Computed values

DFT-r2SCAN gives a neutral Zn vacancy in ZnIn2Se4 [I-4, No. 82] (biaxially strained by -1% in the (001) plane, supercell of 35 atoms, pure-element chemical potentials) (remark: doubtful: it includes the strain energy of another functional's geometry) a formation energy E_f of 3.78 eV.

DFT-PBE gives a neutral interstitial Li atom in rutile GeO2 (O-rich case, periodic cell with 24 atoms) (remark: doubtful: it includes the strain energy of another functional's geometry) a formation energy E_f of 0.45 eV.

DFT-PBEsol gives a neutral O vacancy (site 2 of 4) in ordered Hf0.5Zr0.5O2 [Pc, No. 7] (vs. pure elements, 24 atoms/cell) (remark: doubtful: it includes the strain energy of another functional's geometry) a formation energy E_f of 6.39 eV.

PET-MAD-S 1.6 (machine-learned potential) gives a neutral interstitial Xe atom in ScGaAl2Se6 [R3, No. 146] (vs. pure elements, 40 atoms/cell) a formation energy E_f of 5.28 eV.

PBE+D3(BJ) gives neutral S on the Sb site (site 2 of 3) in InSb3S6 [Cm, No. 8] (vs. pure elements, 30 atoms/cell) a formation energy E_f of 1.54 eV.

PET-OMat-S+D3(BJ) (machine-learned potential) predicts that neutral Sn on the Cd site in CdSnO3 [R32, No. 155] (vs. pure elements, 30 atoms/cell) has a formation energy E_f of 0.29 eV.

AM05 gives a neutral Ga-on-Cu antisite in Cu2GaAlO4 [P-3m1] (32-atom cell, from the pure elements) (remark: doubtful: it includes the strain energy of another functional's geometry) a formation energy E_f of 0.20 eV.

DFT-r2SCAN predicts that a neutral P vacancy (site 2 of 2) in Al6P5N [P31m] (36-atom cell, from the pure elements) (remark: doubtful) has a formation energy E_f of 4.48 eV.

PBE+D3(BJ) predicts that a neutral Al vacancy (site 2 of 3) in GaAl3N4 [P3m1] (32-atom cell, from the pure elements) (remark: doubtful: it includes the strain energy of another functional's geometry) has a formation energy E_f of 9.65 eV.

DFT-r2SCAN predicts that neutral Hg on the Mn site in B2 MnHg (Mn-rich case, periodic cell with 32 atoms) (remark: doubtful: it includes the strain energy of another functional's geometry) has a formation energy E_f of 0.87 eV.

PBE+D3(BJ) predicts that a neutral native Sr interstitial in EuGe2-type SrGe2 (Sr-rich case, periodic cell with 27 atoms) (remark: doubtful: it includes the strain energy of another functional's geometry) has a formation energy E_f of 2.62 eV.

PET-OMat-S (machine-learned potential) gives a neutral interstitial B atom in NiCo2Ge2 [P3m1, No. 156] (vs. pure elements, 30 atoms/cell) a formation energy E_f of 0.23 eV.

PBE+D3(BJ) gives a neutral interstitial Cu atom in ordered In0.5Al0.5N [I-42d, No. 122] (vs. pure elements, 32 atoms/cell) (remark: doubtful: it includes the strain energy of another functional's geometry) a formation energy E_f of 4.32 eV.

DFT-PBEsol gives a neutral Ge vacancy (next to 4 Si) in ordered Sn0.125Si0.375Ge0.5 [Pmm2, No. 25] (vs. pure elements, 32 atoms/cell) a formation energy E_f of 3.53 eV.

PET-OMAD-S (machine-learned potential) predicts that a neutral S vacancy (next to 3 Nb) in HfNbS4 [P-3m1, No. 164] (vs. pure elements, 24 atoms/cell) (remark: doubtful: it includes the strain energy of another functional's geometry) has a formation energy E_f of 2.24 eV.

DFT-PBE predicts that neutral Sn on the S site in PbSnSSe [R3m, No. 160] (vs. pure elements, 28 atoms/cell) has a formation energy E_f of 2.34 eV.